Simulation summary

[r²SCAN] SrIn2O4 in Pnma, (100) surface: IP = 3.81 eV
[r²SCAN] InSr3P3 in Pnma, (100) surface: IP = 3.09 eV